DFT results

orthorhombic Mg2In3Ga [Pmm2, No. 25] | DFT (r2SCAN) | mean Bader charge on magnesium atoms: 1.44 e | mean Bader charge on indium atoms: -0.63 e | mean Bader charge on gallium atoms: -1.00 e
GeNbTe [P4/nmm] | r2SCAN+rVV10 | mean Bader charge on germanium atoms: -0.44 e | mean Bader charge on niobium atoms: 1.13 e | mean Bader charge on tellurium atoms: -0.69 e
Ba3Ag2Sn2 [C2/m] | DFT (r2SCAN) | mean Bader charge on barium atoms: 1.23 e | mean Bader charge on silver atoms: -0.66 e | mean Bader charge on tin atoms: -1.18 e
tetragonal SrCa4Te5 [I4/mmm, No. 139] | r2SCAN+rVV10 | mean Bader charge on strontium atoms: 1.45 e | mean Bader charge on calcium atoms: 1.49 e | mean Bader charge on tellurium atoms: -1.48 e